Computed values

An O atom (neighbours Ga at 1.80 Å (which has 4 O), Zn at 1.87 Å (4 O), In at 2.20 Å (6 O); 3.53 Å from the defect) at an O vacancy (charge 0; the missing O was bonded to 1 Ga and 2 Zn; nearest metals Zn at 1.8 Å, Zn at 2.4 Å, Ga at 3.5 Å, Zn at 3.6 Å and Zn at 3.6 Å) in amorphous InGaZnO4 was studied in r²SCAN (remark: not checked against measurements; a learned potential made the glass; it may ionize in a larger cell; includes a lasting rearrangement of the glass; with the core hole its sign may differ), where its initial-state chemical shift of the O 1s binding energy from its mean in the defect-free film equals -0.51 eV and its initial-state O 1s core-level binding energy shift relative to the same atom in the defect-free structure equals -0.70 eV.